Task: estimate the r²SCAN+D3(BJ) result for HgSbS3 in Cmc21.
Answer: volume 23.3 Å³ per atom

Task: estimate the r²SCAN+D3(BJ)-ATM result for MgY2ScN in P4/mmm.
Answer: volume 21.4 Å³ per atom

Task: estimate the B1WC result for FrPdH in Cmcm.
Answer: volume 26.2 Å³ per atom

Q: What does PET-OMat-S (machine-learned potential) give for Ga5AlP4As2 in Pmm2?
A: The volume is 21.8 Å³ per atom.

Task: estimate the HSE06 hybrid DFT result for B2Al2P3Sb in R3m.
Answer: volume 17.2 Å³ per atom

Task: estimate the SevenNet-l3i5 (machine-learned potential) result for LiRuF6 in R-3.
Answer: volume 14.8 Å³ per atom

Q: What does optB88-vdW give for Cd4S2TeSe in I-4m2?
A: The volume is 24.0 Å³ per atom.

Task: estimate the MEAM (force field) result for Pt2Cu3 in R-3m ((0001) in-plane biaxial strain of +1.2%).
Answer: volume 13.6 Å³ per atom